[transition-state theory on rev-vdW-DF2 on r2SCAN+rVV10 geometries] single Se atom on free-standing monolayer 1H-WS2 with two S vacancies, one per face, as close together as possible (remark: not checked against measurements; bonds of the sheet break open; assumes that the spin changes freely; rough, by a factor of ten or more; no tunnelling): log₁₀ of the rate in s⁻¹ of crossing the membrane's permeation barrier from the landing site (T = 25 °C) = -64.0, log₁₀ of the rate in s⁻¹ of crossing the membrane's permeation barrier from the landing site (T = 400 °C) = -21.4